With GGA-PBEsol, we obtain for MnRb₂Te₂ (space group Ibam) (external pressure of 4 GPa) an orientationally averaged effective hole mass (harmonic average) of 0.637 m_0 and a largest single-site spin moment (m_max) of 4.002 μ_B.
Calculations on GeSnBr₂I₂ (space group R3m) with DFT-LDA yield an orientationally averaged effective hole mass (harmonic average) of 0.778 m_0.
With DFT-LDA, we obtain for Sb2S2Te (space group I41md) (remark: doubtful: it relaxed to a cell whose proportions differ from the given one's by over 8%) an orientationally averaged effective hole mass (harmonic average) of 0.428 m_0.
Calculations on a sheet of Pb3GeSSe2Te (-0.75% uniaxial strain along a shortest lattice vector) with GGA-PBE (remark: doubtful) yield an orientationally averaged effective hole mass (harmonic average) of 0.338 m_0.
With DFT-LDA, we obtain for ordered GaP₀.₃₇₅As₀.₆₂₅ (space group Amm2) an orientationally averaged effective hole mass (harmonic average) of 0.131 m_0.
Calculations on MoWO6 (space group P4mm) (-3.6% uniaxial strain along [110], other dimensions held) with GGA-PBE (remark: doubtful: the cells may differ in a second way, such as a distortion that only some of them made, so their differences needn't come from the stated change) yield an orientationally averaged effective hole mass (harmonic average) of 3.583 m_0.
Calculations on ordered Ga₀.₅Al₀.₅N (space group P3m1) (-1.5% biaxial strain parallel to (112̄0)) with r²SCAN yield an orientationally averaged effective hole mass (harmonic average) of 0.736 m_0, an E_strain of 6.835 meV per atom and a half-trace of the in-plane stress tensor (compression negative) of -6.484 GPa.
With GGA-PBE, we obtain for SnHfSi₂O₈ (space group Pmmm) an orientationally averaged effective hole mass (harmonic average) of 2.069 m_0.
With DFT-LDA, we obtain for ScGe2SbTe5 (space group P3m1) (remark: doubtful: the gap is so narrow that the bands may be inverted) an orientationally averaged effective hole mass (harmonic average) of 0.055 m_0.
With GLLB-SC, we obtain for Ti₃SnSe₈ (space group P4̄) an orientationally averaged effective hole mass (harmonic average) of 1.389 m_0.
With optB88-vdW, we obtain for SnCdO₂ (space group P4/nmm) an orientationally averaged effective hole mass (harmonic average) of 0.870 m_0.
With GGA-PBEsol, we obtain for Zn₂Ca₃SrN₄ (space group Amm2) (+0.75% biaxial strain parallel to (001)) an orientationally averaged effective hole mass (harmonic average) of 0.761 m_0, an E_strain of 0.816 meV per atom and a half-trace of the in-plane stress tensor (compression negative) of 1.164 GPa.
With DFT-LDA, we obtain for ordered Sr₀.₅Ca₀.₅O (space group R3̄m) (under uniaxial strain of -1.2% in the [0001] direction) (remark: doubtful: the differences between the cells may be largely numerical noise or rounding) an orientationally averaged effective hole mass (harmonic average) of 0.809 m_0.
With PBE+D3(BJ), we obtain for GaIn₃Se₂S₂ (space group P3m1) (-3.6% biaxial strain parallel to (0001)) an orientationally averaged effective hole mass (harmonic average) of 0.439 m_0, an E_strain of 22.56 meV per atom and a half-trace of the in-plane stress tensor (compression negative) of -3.829 GPa.
With GFN1-xTB (tight binding), we obtain for 4H-carborundum (-3% biaxial strain parallel to (0001)) an orientationally averaged effective hole mass (harmonic average) of 1.049 m_0, an E_strain of 32.91 meV per atom and a half-trace of the in-plane stress tensor (compression negative) of -16.26 GPa. Measurements on unstrained SiC (4H, P63mc) find a hole mass of 1 m_e (density-of-states).
With r²SCAN, we obtain for Hf₂ScKO₆ (space group Amm2) (external pressure of 2.5 GPa) an orientationally averaged effective hole mass (harmonic average) of 1.742 m_0.
With GGA-PBEsol, we obtain for an atomically thin sheet of ordered ZrSe₁.₅S₀.₅ an orientationally averaged effective hole mass (harmonic average) of 0.173 m_0.
With GGA-PBE, we obtain for ZnBaOSe (space group Pm) (+3% (001) biaxial strain, out-of-plane dimension fixed) an orientationally averaged effective hole mass (harmonic average) of 0.729 m_0 and a half-trace of the in-plane stress tensor (compression negative) of 2.354 GPa.
Calculations on Lu₂Ge₂O₅ (space group P3̄m1) (external pressure of 8 GPa) with r²SCAN yield an orientationally averaged effective hole mass (harmonic average) of 1.392 m_0.
With r²SCAN, we obtain for Hf₂N₂O (space group I4/mmm) (remark: doubtful) an orientationally averaged effective hole mass (harmonic average) of 0.601 m_0.
With RPBE, we obtain for TiAl₂BaO₆ (space group R32) an orientationally averaged effective hole mass (harmonic average) of 1.018 m_0.
With PBE+D3, we obtain for Zn2SSe (space group R3m) (at 1 GPa) an orientationally averaged effective hole mass (harmonic average) of 0.295 m_0.
With PW91, we obtain for W3MoO12 (space group I4mm) (-2.4% biaxial strain in the (001) plane) (remark: doubtful: the gap is so narrow that the bands may be inverted) an orientationally averaged effective hole mass (harmonic average) of 1.558 m_0.
Calculations on Sr3V2O8 (space group R-3m) (+2.4% uniaxial strain along [0001]) with vdW-DF yield an orientationally averaged effective hole mass (harmonic average) of 2.207 m_0, an E_strain of 3.491 meV per atom and a uniaxial tensile stress (negative in compression) of 3.091 GPa.
With GGA-PBEsol, we obtain for GeCO₄ (space group P2) (remark: doubtful) an orientationally averaged effective hole mass (harmonic average) of 3.406 m_0.
With GFN1-xTB (tight binding), we obtain for willemite-II trisilicon tetranitride (under uniaxial strain of +2.4% in the [111] direction) (remark: doubtful) an orientationally averaged effective hole mass (harmonic average) of 2.371 m_0.
Calculations on Al₂O₃ (aluminum(III) oxide) (space group R3̄) (-3% biaxial strain parallel to (0001)) with mBJ (remark: doubtful) yield an orientationally averaged effective hole mass (harmonic average) of 1.764 m_0.
With r²SCAN, we obtain for KBBF (Be₂KBO₃F₂) (-2.25% (0001) biaxial strain, out-of-plane dimension fixed) (remark: doubtful) an orientationally averaged effective hole mass (harmonic average) of 1.955 m_0.
Calculations on TiO2-II (space group Pbcn) with GGA-PBEsol yield an orientationally averaged effective hole mass (harmonic average) of 1.480 m_0. Experimentally, TiO2 (anatase, I41/amd) has a hole mass of 0.8 m_e.
With GGA-PBE, we obtain for SnSi2O6 (space group C2) (at 6 GPa) an orientationally averaged effective hole mass (harmonic average) of 2.774 m_0.
With rev-vdW-DF2, we obtain for GeBiSb3Te7 (space group P3m1) (remark: doubtful: the gap is so narrow that the bands may be inverted) an orientationally averaged effective hole mass (harmonic average) of 0.052 m_0.
With GLLB-SC, we obtain for AlAgK₂Cl₆ (space group Fm3̄m) (+1.6% biaxial strain parallel to (001)) an orientationally averaged effective hole mass (harmonic average) of 1.080 m_0.